Task: estimate the DFT-PBEsol result for Zn5S3Se2 in R3m (at 3 GPa) (remark: without LO-TO splitting).
Answer: highest optical phonon frequency at Γ 349 cm^-1

Q: What does DFT-PBE give for monoclinic SnSi3CGe3 in Cm, no. 8 (-1.5% biaxial strain in the (001) plane) (remark: doubtful: the gap is so narrow that the bands may be inverted)?
A: The CBM effective mass is 0.30 mₑ.

Q: What does DFT-PBEsol give for rhombohedral ordered Na0.5Li0.5Ta0.75Nb0.25O3 in R3, no. 146?
A: The V/N is 11.3 Å^3/atom.

Task: estimate the DFT-PBEsol result for tetragonal NbMoN2 in P4/mmm, no. 123.
Answer: volumetric mass density 8.833 g/cc, average nearest-neighbor distance 2.159 Å, cell parameter a 3.073 Å, cell parameter along the c axis 4.317 Å and average nearest-neighbor distance at the 6-coordinate Mo site 2.168 Å

Q: What does DFT-PBEsol give for tetragonal ordered ZnTe0.5S0.5 in P-4m2, no. 115?
A: The V/N is 23.3 Å^3/atom.

Task: estimate the MACE-MPA-0 (machine-learned potential) result for orthorhombic ordered Hf0.25Zr0.25Ti0.5O2 in C222, no. 21.
Answer: V/N 13.2 Å^3/atom

Q: What does MACE-MPA-0 (machine-learned potential) give for orthorhombic ordered In0.5Ga0.5Te in I222, no. 23 (-0.8% biaxial strain in the (001) plane)?
A: The V/N is 31.1 Å^3/atom.

Q: What does GW (G0W0 from PBE) give for trigonal K3Cl2Br in P-3m1, no. 164 (+2% biaxial strain in the (0001) plane)?
A: The computed bandgap is 7.08 eV.